First-principles data

r²SCAN predicts that TaFe4Pd in F-43m has an absorption cross section per unit volume of a small sphere in water from 400 to 700 nm of 14 μm²/μm³ and an absorption cross section per unit volume of a small sphere in water from 700 to 1350 nm of 3.7 μm²/μm³.

r²SCAN gives Sc4PdCu2Ag in R-3m an absorption cross section per unit volume of a small sphere in water from 400 to 700 nm of 28 μm²/μm³ and an absorption cross section per unit volume of a small sphere in water from 700 to 1350 nm of 8.6 μm²/μm³.

r²SCAN predicts that ZrRhPdCu in F-43m has an absorption cross section per unit volume of a small sphere in water from 400 to 700 nm of 13 μm²/μm³ and an absorption cross section per unit volume of a small sphere in water from 700 to 1350 nm of 4.9 μm²/μm³.

r²SCAN gives YNb2Ge2 in I4/mmm an absorption cross section per unit volume of a small sphere in water from 400 to 700 nm of 12 μm²/μm³ and an absorption cross section per unit volume of a small sphere in water from 700 to 1350 nm of 4.6 μm²/μm³.